Formula, Space group, Theory, V/N [Å3/atom]
triclinic CaGe2Bi2, P-1, r2SCAN meta-GGA, 28